Calculated properties

compound; symmetry; system; method; result
HfZrTi2O8; I-4, #82; (001) biaxial strain, ε = +2.4%; MACE-MPA-0 (machine-learned potential); "E_strain 16.09 meV per atom; mean in-plane normal stress in the tension-positive convention 9.333 GPa"
Ga7CCl12; R-3, #148; at 2 GPa; SevenNet-0 (machine-learned potential); volume per atom 23 Å3/atom
TiGe; F-43m, #216; fixed PbGe cell; r2SCAN meta-GGA; calculated smallest direct gap 0.645 eV
KLaO2; R-3m; +1.2% biaxial strain in the (10-10) plane; DFT (PBEsol); calculated electronic band gap 3.7 eV
Li7NbAs4; C2/c, #15; -; DFT (PBEsol); calculated electronic band gap 1.4 eV
indium fluoride (InF3); R-3c, #167; -; r2SCAN meta-GGA; "elastic stiffness coefficient c44 41.98 GPa; polycrystalline Poisson's ratio ν (Hill average) 0.147; isotropic aggregate VP 3.333 km/s; vt (polycrystal) 2.143 km/s; ΘD (elastic) 286.6 K"
ScInGaAlO6; R3, #146; (0001) biaxial strain, ε = +3%; DFT (PBEsol); "a 5.324 Å; unit-cell edge length c 13.41 Å; calculated density 5.335 g cm⁻³; ⟨dNN⟩ 1.995 Å; shortest In–neighbor distance in the first coordination shell 2.112 Å; distance from indium to the furthest atom in its first coordination sphere 2.328 Å"
Hf2ZrS6; R-3, #148; (0001) biaxial strain, ε = -1%; PBE+D3(BJ); lowest optical phonon frequency at Γ (imaginary shown as negative) 57.59 cm-1
NbSeTe; -; nanosheet; r2SCAN meta-GGA; work function Φ 5.3 eV
CaZrSi2; Amm2, #38; -; DFT (PBEsol); "calculated density 3.988 g cm⁻³; ⟨dNN⟩ 2.623 Å; a 3.726 Å; lattice parameter b 4.054 Å; unit-cell edge length c 10.34 Å; average nearest-neighbor distance at the 5-coordinate Ca site 2.852 Å"
In3P2Sb; Imm2, #44; -; DFT (PBEsol); distance from phosphorus to the furthest atom in its first coordination sphere 2.578 Å
alpha-copper indium diselenide; -; -2% uniaxial deformation along [001]; DFT (PBE); E_strain 1.147 meV per atom
LaFe3Si2; P6/mmm, #191; ferromagnetically ordered; DFT (PBE); "a 5.321 Å; calculated density 6.712 g cm⁻³; ⟨dNN⟩ 2.503 Å"
InGa6AlN8; P-42m; +2.4% biaxial strain in the (001) plane, other dimensions held; HSE06@PBE; calculated electronic band gap 2.2 eV
ordered Sc0.5Ga0.5N; P3m1, #156; (11-20) biaxial strain, ε = -1%; DFT (PBE); out-of-plane strain normal to (11-20) 0.922 %
4H-Ag; P63/mmc; started as P63/mmc; SevenNet-0 (machine-learned potential); E − E_hcp -0.090 meV per atom